Simulation summary

DFT (r2SCAN) predicts that Zr-site Ta in cubic magnesium hexafluorozirconate (1 in 4) has a net spin moment of the cell of 1 μB.